Calculated properties

When an Al atom (bonded to 3 C, and to Si and Co of the surface) of intact adsorbed AlEt3 on clean CoSi2(111) with the surface stacking sequence Si/Co/Si (adsorbed at a surface density of 0.91 × 10¹⁴ per cm²) is calculated with r2SCAN ΔSCF on r2SCAN+rVV10 geometries (remark: its lab check passed, but had no case like this; its calibration, in a metal, may not carry over; at best metastable, as a reacted form is lower), the Al 2p3/2 binding energy (referenced to the Fermi level, calibrated to one measured line) is 72.47 eV. When the recoil ejection of SiH from the surface of Si(100)-(2×1), with one NH2 and one H on each dimer, and every NH2 on the same side of the row (1.18 nm² cell, 0 K, one simulation of a 9.659 eV kick along the outward normal to the whole SiH unit, which is anchored by 3 Si-Si bonds and whose Si sits 2.28 Å below the top atom) is calculated with r2SCAN molecular dynamics, the SiH height at 6.85 fs relative to its initial position is 0.54 Å, the SiH height at 14.22 fs relative to its initial position is 1.05 Å, the SiH height at 22.77 fs relative to its initial position is 1.54 Å, the SiH height at 33.27 fs relative to its initial position is 2.02 Å, the SiH height at 46.27 fs relative to its initial position is 2.52 Å and the SiH height at 62.04 fs relative to its initial position is 3.03 Å. We ran DD-r2SCAN on the complex formed by interstitial hydrogen and a zinc dopant on an aluminum site in wurtzite aluminum nitride (lowest-energy configuration for each charge state) (remark: not checked against measurements) and found that its lowest eigenvalue of the elastic dipole tensor in charge state +1, with the Fermi level at the VBM (positive for lattice expansion) is 4.1 eV, its elastic dipole P_mid (intermediate eigenvalue, positive for outward expansion of the crystal), charge +1, E_F = VBM is 9.9 eV and its highest elastic dipole principal value for the defect with charge +1, Fermi level at the top of the valence band (expansion positive) is 20.4 eV. When gaseous CoCl(NH2) (name: amidochlorocobalt) is calculated with binary-encounter-Bethe (BEB) theory on Hartree-Fock orbitals with an ωB97M-V threshold (remark: not checked against measurements; Hartree-Fock's electronic state may differ from DFT's), the total electron-impact ionization cross section at 70 eV is 8.60 Å², the total electron-impact ionization cross section at 100 eV is 8.51 Å², the total electron-impact ionization cross section at 200 eV is 7.07 Å², the total electron-impact ionization cross section at 500 eV is 4.40 Å² and the total electron-impact ionization cross section at 1000 eV is 2.76 Å². We ran HSE06 on r2SCAN geometries on a Zn atom (bonded to 4 O; 2.47 Å from the defect) at interstitial H (charge -1; as a hydroxyl; nearest metals Ga at 2.4 Å, Zn at 2.5 Å, Ga at 2.5 Å, Zn at 2.7 Å and Zn at 2.8 Å) in a-InGaZnO4 cooled at a rate of 3 × 10¹² K/s (remark: such values missed their lab check; a learned potential made the glass; it may ionize in a larger cell; metals trap two of the electrons, and in HSE06 such forms are almost never as stable as charge +1; includes a lasting rearrangement of the glass) and found that its ⁶⁷Zn NMR quadrupolar coupling parameter C_Q is 24.8 MHz. When the Sn–O cleavage reaction Sn(OH)3–OSi(OH)3 + HF + H3O⁺ in water (tin silicate cluster model) (route starting with metal binding of the new group, in 1 M pre-associated etchant with 3 extra explicit solvent waters) is calculated with r2SCAN-D4/SMD//B3LYP-D4 (remark: this method missed its lab check; includes the metal's uptake of water; the metal may hold too few waters; forms with a further bridge, which can be much lower, were left out), the relative Gibbs energy of the pre-reactive complex (25 °C, separated reactants as zero) is -61.7 kJ/mol, the free energy of the Sn–F bond-forming transition state TS1 relative to the isolated reactants at 25 °C is -23.0 kJ/mol, the ΔG(INT1) at 25 °C relative to separated reactants (scissile bond intact, incoming non-water ligand coordinated to the metal) is -95.9 kJ/mol, the G_rel of intermediate 2 after coordination of a new non-water ligand to the metal and before bond cleavage (25 °C, reference: separated reactants) is -67.2 kJ/mol, the ΔG‡ for Sn-O bond cleavage via TS3 measured from the separated reactants at 25 °C is -29.7 kJ/mol and the ΔG of the product complex vs. separated reactants (25 °C) is -70.6 kJ/mol. We ran r2SCAN+rVV10//rev-vdW-DF2 on the reaction CH3CCHCCH2* → CH2CCHCCH2* + H* on Al/Rh-terminated RhAl(110) (remark: the same calculation in rev-vdW-DF2 missed its lab check) and found that its activation barrier relative to the adsorbed reactant is 0.41 eV. We ran B3LYP-D4/C-PCM with 12 explicit outer waters on the aqueous [Cu(C4H3O6)(H2O)3]⁻ ion (square pyramidal, doublet, ligand bound by 1 alcohol O and 1 carboxyl O, protonated at alcohol O; ligand, in any protonation state: L-tartrate) and found that its mean bond length from Cu to the ligand's alcohol O is 1.941 Å, its Cu–O(ligand carboxyl) bond distance (mean) is 1.959 Å, its d_avg(Cu–OH₂) is 2.153 Å, its number of solute–outer water hydrogen bonds with the solute as donor is 6 and its number of HOH···solute hydrogen bonds from the outer waters is 10. When Sn at the Σ5 (210)[001] symmetric tilt grain boundary in bcc Mo (one solute atom per 0.89 nm²) is calculated with r²SCAN (remark: not checked against measurements), the E_seg^FS (substitutional site in bulk Mo → as-cleaved surface site, negative = bound) is -2.36 eV. We ran r²SCAN on interstitial magnesium in hafnium oxide (space group Pca21, orthorhombic) (remark: a lower state may be missing) and found that its number of unpaired electrons in the +2 charge state is 0.0, its number of unpaired electrons in the +1 charge state is 1 and its number of unpaired electrons in the 0 charge state is 0.0. We ran r2SCAN+rVV10 on rescaled rev-vdW-DF2 geometries on the Cu(110) slab with a single Ag-for-Cu substitution at 2.5 Å depth (remark: the same calculation in rev-vdW-DF2 missed its lab check on pure metals) and found that its substitutional formation energy E_form (Ag supplied by solid silver, Cu removed to solid copper) is 0.55 eV and its segregation energy ΔE_seg referenced to a like site 3.7 Å beneath the surface (negative values favour this site) is 0.04 eV. We ran B2GP-PLYP-D3(BJ)//ωB97X-D3(BJ) on gaseous MoF5Cl (name: chloropentafluoromolybdenum) (remark: not checked against measurements) and found that its VIE is 12.75 eV, its adiabatic ionisation potential (AIP) is 11.50 eV, its EA_v is 3.73 eV, its adiabatic electron affinity is 4.19 eV and its VDE (anion) is 4.41 eV. When Rh5Ti3 (space group Pbam, orthorhombic) (after r2SCAN structural relaxation, unit cell with c < a < b) is calculated with LAK, the ballistic-limit conductance per cross-sectional area, current crossing the (111) plane is 0.387 ×10¹⁵ S/m². When an In atom (with a share of the trapped electrons; neighbours O at 2.17, 2.25, 2.26 and 2.33 Å; nearest metal In at 3.12 Å; 1.92 Å from the defect) at an O vacancy (charge 0; the missing O was bonded to 3 In; nearest metals In at 1.9 Å, In at 2.4 Å, In at 3.1 Å, In at 3.7 Å and In at 3.8 Å) in a-In2O3 is calculated with r²SCAN (remark: such values missed their lab check, which had only other elements; a learned potential made the glass; the structure isn't a minimum in HSE06; it may ionize in a larger cell; includes a lasting rearrangement of the glass), the ¹¹⁵In quadrupole coupling C_Q (eQV_zz/h) is 190 MHz and the quadrupolar asymmetry parameter η_Q is 0.73. We ran r²SCAN on an isolated Zn atom dissolved in a-SiO2 (OH:Si = 1:6) (0 charge state, average over supercells) (remark: the glass is a bond-switching model) and found that its Bader charge of Zn at the highest-energy point of the migration path is 0.60 e, its total magnetization at the diffusion saddle point is 0 Bohr magnetons, its first-neighbor distance of Zn at the saddle point for migration is 1.83 Å and its deformation energy of the glass at the diffusion transition state is 3.55 eV. When MoCl5 adsorbed on a full inhibitor layer of aniline (bound by aniline → C6H6N* + ½ H2; 1.9 per nm²), less one molecule per cell, on clean Ru(0001) surface (1.57 nm² periodic slab model) is calculated with transition-state theory on optB88-vdW//r2SCAN+rVV10 (remark: not checked against measurements; with estimated vibrations), the Arrhenius desorption activation energy of the intact molecule at 400 °C is 5.30 eV, the log10[k_des,mol (s⁻¹)] at 250 °C is -32.5, the log10[k_des,mol (s⁻¹)] at 400 °C is -21.1 and the log10[k_des,mol (s⁻¹)] at 550 °C is -13.8.